Relaxed structures from a DFT study of an O vacancy near the interface of amorphous La2O3 on amorphous HfO2

They can include metastable forms and reference structures, such as a clean host or a free molecule. Learned potentials proposed many of the starting structures, and made any amorphous part.

A periodic cell (Hf80La72O267, charge -2), relaxed in HSE06:
419
Lattice="11 11 0 -11 11 0 0 0 24.8596" pbc="T T T"
La -9.028 9.202 0.093
La 1.974 9.214 0.094
O 4.466 6.177 0.287
Hf -1.396 7.131 0.327
La 1.222 15.714 0.272
O 4.418 17.178 0.293
Hf -1.314 18.152 0.326
O -2.707 13.226 0.354
O 8.266 13.176 0.354
La 1.125 4.768 0.454
O 0.492 7.537 0.835
O 0.743 10.895 0.847
La 7.564 10.607 0.859
O -10.282 10.848 0.886
O 0.596 18.39 0.856
La -3.362 10.534 0.973
La -6.52 12.932 1.13
La 4.366 12.957 1.082
La -3.443 15.413 1.409
O -2.128 19.591 1.384
O 0.286 2.947 1.514
La -3.452 4.36 1.482
O -2.219 8.482 1.476
O 5.914 8.634 1.526
O 0.309 14.07 1.453
O -1.457 5.557 1.612
O -5.12 8.609 1.581
O -1.538 16.697 1.715
O 2.885 8.526 2.047
O -8.12 8.633 2.045
O 5.995 11.629 2.231
O -4.917 11.591 2.336
O 3.756 14.783 2.356
O -6.67 14.714 2.511
La 4.016 5.99 2.719
O 1.542 5.602 2.834
La 4.028 16.978 2.862
O -4.643 5.737 3.01
La -10.166 11.772 2.993
La 0.743 11.755 2.962
O -4.597 16.856 2.955
O 3.234 11.795 3.085
La 0.795 7.845 3.245
La 4.572 9.796 3.169
O -7.676 11.873 3.184
La 7.766 7.783 3.332
La -6.428 9.771 3.251
O -1.583 11.206 3.315
La 0.82 18.977 3.32
O -2.855 3.456 3.514
La -3.332 7.683 3.476
O 9.591 11.269 3.541
O -2.911 14.544 3.482
La -0.453 4.145 3.576
La -0.367 15.286 3.617
O 1.558 16.859 3.684
La 7.536 12.197 4.044
La -3.409 12.331 4.059
O -1.211 7.773 4.409
O 6.723 9.532 4.424
O 1.056 9.925 4.368
O -1.239 18.889 4.42
O 1.086 2.62 4.476
O -4.427 9.365 4.543
O -9.852 9.993 4.475
O 0.966 13.561 4.463
La 3.472 13.729 4.503
La -7.462 13.798 4.572
O -7.124 8.108 4.933
O 4.15 5.133 4.95
O 4.009 8.38 5.022
La -4.479 15.688 5.003
O 4.231 15.909 5.025
O 5.746 13.242 5.206
La -4.457 4.497 5.33
O -5.136 13.457 5.481
La -1.105 10.016 5.632
La 9.868 10.081 5.697
O -3.674 17.705 5.699
O -0.881 4.335 5.799
O -3.662 6.669 5.773
O -0.951 15.352 5.772
La 2.707 10.409 6.157
La -8.351 10.486 6.243
O 8.356 11.826 6.208
O -2.457 11.866 6.169
La 2.551 17.397 6.3
O 0.782 7.455 6.479
La -5.362 8.176 6.545
La 5.918 8.501 6.468
O 0.625 18.604 6.528
La -1.349 6.488 6.606
La 2.848 6.451 6.572
La -1.416 17.524 6.592
O -8.135 12.88 6.684
O 2.798 12.926 6.669
La 0.572 2.721 6.825
La 0.488 13.608 6.834
O -5.909 10.426 7.124
O 5.017 10.556 7.083
O 0.614 10.747 7.078
O -10.441 10.831 7.154
La -4.358 12.128 7.457
La 6.576 12.36 7.504
O 1.777 4.489 7.602
O -1.765 8.757 7.595
O 6.31 14.784 7.634
O 1.661 15.49 7.591
O -1.955 19.711 7.628
O -7.996 8.738 7.784
O 3.077 8.655 7.762
O 4.193 16.908 7.852
O 4.451 5.561 8.067
La 3.871 14.537 8.159
La -7.207 14.332 8.417
La 0.678 8.809 8.481
La 0.617 19.851 8.529
O -1.363 16.765 8.812
O -1.388 5.91 8.873
O -4.443 13.96 8.863
O -5.093 8.102 9.051
O 5.931 8.104 9.054
O 0.485 13.286 9.227
La 4.376 9.923 9.326
La -6.665 9.89 9.367
O -3.507 11.054 9.463
O 4.433 12.383 9.504
O 7.693 13.171 9.485
La -3.161 4.505 9.564
La -2.9 8.826 9.622
La 8.049 8.825 9.703
O -6.684 12.213 9.683
La -3.239 15.773 9.735
La 0.544 15.844 9.866
La 0.556 4.968 10.038
O 1.788 7.118 10.005
O 2.102 10.293 9.975
La 3.951 17.568 9.976
O 1.678 18.063 10.009
La 4.05 6.523 10.084
O -8.923 10.236 10.052
La -1.291 11.947 10.195
La 9.605 12.075 10.162
O -0.731 9.588 10.323
O 2.877 15.037 10.32
O -0.778 20.608 10.339
O 2.936 4.148 10.456
La 2.177 12.435 10.567
O -1.673 14.418 10.602
O -1.309 3.607 10.74
La -8.88 12.254 10.902
La -4.905 12.856 11.144
O 5.895 15.098 11.083
La 6.098 12.765 11.257
O -5.142 15.154 11.3
O -7.083 8.519 11.549
O 3.964 8.575 11.58
O -3.133 5.917 11.734
La 1.37 8.831 11.729
La 1.3 19.769 11.748
O -2.983 16.73 11.961
O -2.695 12.204 12.067
O 8.341 12.196 12.129
O 0.093 12.293 12.178
O 0.076 1.3 12.262
O -3.312 9.508 12.309
O 4.403 16.864 12.332
O 4.449 5.926 12.444
O -0.171 7.119 12.379
O 7.678 9.517 12.359
O 3.77 12.632 12.365
O -7.131 12.684 12.413
O 0.936 15.645 12.423
O -0.211 18.092 12.394
O 1.004 4.693 12.493
La 3.125 14.905 12.74
La 3.199 3.947 12.784
Hf -4.629 5.125 12.766
La -1.404 14.262 12.874
La -1.313 3.246 12.95
Hf -4.597 16.131 12.975
La -2.313 7.641 13.093
La -2.311 18.654 13.128
O -8.938 10.727 13.187
Hf -6.764 7.667 13.316
O 2.022 10.642 13.283
O 7.214 14.325 13.345
Hf 4.27 7.741 13.357
O -3.779 14.276 13.435
O 2.27 7.51 13.595
Hf -2.989 10.985 13.56
Hf 8.037 10.984 13.615
O -4.981 11.731 13.607
O 6.016 11.773 13.607
O 2.231 18.453 13.58
O -4.764 7.164 13.662
O 6.275 7.208 13.723
Hf 0.786 6.198 13.846
Hf 0.742 17.138 13.826
Hf -7.099 11.36 14.001
Hf 3.843 11.375 13.995
Hf 0.417 0.537 14.139
O -1.161 9.882 14.118
Hf 0.377 11.547 14.071
O -1.115 20.858 14.141
O -6.599 9.408 14.413
O 4.439 9.466 14.467
O -1.449 12.495 14.511
O 5.219 15.363 14.465
O -1.416 1.463 14.57
O 1.307 2.263 14.647
O 1.315 13.236 14.614
O -5.774 15.343 14.554
O -0.414 15.551 14.738
O -0.373 4.595 14.761
O 2.409 5.038 14.928
O -3.067 5.861 14.876
Hf 6.287 13.461 14.934
O 2.385 15.985 14.868
O -3.124 16.808 14.917
O -0.665 7.264 15.046
Hf -4.715 13.413 14.985
O -6.804 12.957 15.108
O 4.191 12.981 15.079
O -0.693 18.226 15.053
O -6.549 7.029 15.466
O 4.484 7.069 15.518
O -3.35 8.926 15.471
O 7.67 8.957 15.487
Hf -4.456 7.101 15.73
O -3.517 11.734 15.675
O 7.484 11.758 15.672
Hf 6.574 7.131 15.8
O -8.287 10.84 15.902
O 2.741 10.876 15.945
Hf 1.122 14.665 15.948
Hf 1.14 3.698 15.979
O -2.937 3.283 16.058
Hf -1.273 8.958 16.062
O -2.922 14.27 16.091
Hf 4.123 15.864 16.106
Hf -1.267 19.944 16.078
Hf 4.119 4.902 16.157
Hf -1.563 5.502 16.174
O -0.022 10.999 16.174
O 10.99 10.991 16.209
Hf -1.585 16.455 16.174
Hf -7.053 9.083 16.403
Hf 3.967 9.112 16.448
O -5.879 10.975 16.485
O 5.132 11.023 16.543
Hf -1.729 12.433 16.624
Hf 9.282 12.447 16.662
O 2.927 3.421 16.889
O 0.429 5.674 16.924
O -5.524 13.973 16.912
O 5.447 14.032 16.861
O 2.897 14.414 16.868
O 0.42 16.641 16.893
Hf -4.163 10.219 17.036
O -2.24 7.222 17.1
Hf 6.848 10.267 17.056
O -2.285 18.198 17.088
O -0.304 2.897 17.176
O -5.062 5.566 17.193
O -5.258 8.417 17.219
O 2.234 8.376 17.197
Hf -7.219 12.509 17.184
Hf 3.771 12.523 17.171
O -0.305 13.865 17.171
O 2.233 19.361 17.2
O 5.775 8.459 17.261
O -5.068 16.562 17.253
O -2.17 10.448 17.447
O 8.845 10.449 17.445
Hf -9.542 10.339 17.564
Hf 1.449 10.346 17.555
O 3.353 17.021 17.63
O 3.357 6.051 17.676
O -0.148 8.957 17.745
Hf 7.12 14.658 17.841
O -0.143 19.939 17.761
Hf -3.867 14.635 17.878
O -2.247 4.896 18.037
O -9.143 12.372 18.047
O 1.852 12.364 18.067
O -2.241 15.889 18.058
O -3.036 12.816 18.232
O 7.906 12.817 18.21
Hf 1.444 6.62 18.327
O -7.508 10.314 18.267
O 3.487 10.298 18.293
Hf 1.444 17.586 18.301
Hf -6.151 6.26 18.95
O 1.433 4.512 19.03
Hf 4.848 6.233 19.004
O -4.757 10.299 18.984
O 6.263 10.327 19.007
O 1.43 15.509 19.017
O -0.878 1.061 19.149
O 4.623 12.696 19.142
Hf 0.585 2.632 19.179
Hf -2.105 6.528 19.194
O 8.475 8.516 19.246
O -0.848 12.027 19.235
O -6.383 12.676 19.16
Hf 0.572 13.626 19.172
Hf -2.106 17.534 19.194
O -2.52 8.507 19.256
Hf -1.133 9.995 19.35
Hf 9.859 10.022 19.333
O -4.145 6.527 19.627
O -10.066 10.323 19.578
O 0.952 10.258 19.574
O -0.139 17.947 19.649
O -0.139 6.974 19.667
O -4.142 17.508 19.685
O 4.462 15.574 19.834
O 4.436 4.545 19.872
Hf 4.479 10.802 19.945
O -3.979 14.393 19.877
O 7.037 14.436 19.851
Hf -6.528 10.785 19.953
O 2.717 6.646 20.113
O -6.21 7.935 20.09
O 4.785 7.939 20.091
O 2.719 17.647 20.083
Hf -4.312 8.63 20.166
Hf 6.682 8.632 20.163
O -1.046 3.312 20.323
O -1.063 14.311 20.311
Hf -2.549 12.84 20.366
Hf 8.453 12.875 20.351
Hf 2.428 4.674 20.848
O -2.543 10.735 20.802
O 8.499 10.768 20.798
O 1.73 13.621 20.841
Hf -5.747 13.831 20.815
Hf 5.273 13.859 20.779
Hf 2.442 15.686 20.82
O 1.719 2.615 20.863
O -7.846 9.642 21.144
O 3.172 9.664 21.185
O -0.643 20.12 21.239
O -1.93 5.876 21.297
O -0.654 9.136 21.277
O -1.922 16.877 21.289
O -5.268 9.955 21.418
O 5.742 9.963 21.407
O 0.644 5.222 21.517
Hf -9.764 9.954 21.483
Hf 1.236 9.951 21.487
O 0.655 16.215 21.512
O 4.131 12.073 21.65
O 6.718 12.702 21.63
O -6.874 12.054 21.669
O -4.292 12.671 21.664
Hf -7.382 7.654 21.845
O -3.444 7.953 21.818
O 7.578 7.963 21.812
Hf 3.612 7.653 21.851
Hf -0.171 18.029 21.928
Hf -0.184 7.033 21.953
O 3.743 14.516 22.017
O -7.283 14.489 22.07
Hf -0.871 4.046 22.293
Hf -0.891 15.049 22.258
O -4.905 15.253 22.285
O 6.127 15.255 22.301
O -1.908 2.212 22.413
O 1.541 8.136 22.45
O -1.895 13.193 22.414
O 1.548 19.128 22.426
Hf -3.64 5.956 22.503
Hf 8.593 9.58 22.532
Hf -3.656 16.947 22.463
O 3.002 5.85 22.59
Hf -2.45 9.583 22.564
O 2.994 16.851 22.585
O -5.621 6.694 22.697
O 5.381 6.711 22.676
O -9.889 11.433 22.716
O 1.094 11.461 22.678
Hf 2.484 13.029 22.803
Hf -8.532 13.037 22.876
Hf -5.987 10.734 23.139
Hf 4.99 10.725 23.112
O 0.647 3.12 23.383
O -2.599 4.409 23.421
O -1.333 8.074 23.363
O 0.649 14.142 23.351
O -2.617 15.402 23.38
O -1.256 19.111 23.362
Hf -3.732 13.571 23.492
Hf 7.267 13.587 23.482
Hf 4.49 4.766 23.628
O -6.884 8.841 23.649
Hf 4.517 15.788 23.611
O -0.381 5.769 23.671
O 4.117 8.834 23.656
O -0.395 16.757 23.66
O 6.704 9.466 23.814
O -4.292 9.447 23.851
O -1.911 10.735 24.005
O 9.077 10.762 23.957
O -7.611 11.606 24.144
O 3.366 11.591 24.114
O -4.915 11.982 24.238
O 6.051 12.004 24.18
O 3.076 14.405 24.356
O -3.565 17.638 24.412
O 3.07 3.443 24.464
O -3.595 6.63 24.453
La -0.518 1.445 24.594
Hf 5.714 7.771 24.616
La -0.528 12.469 24.567
Hf -5.32 7.765 24.663
O -5.127 14.628 24.726
O 5.854 14.64 24.762
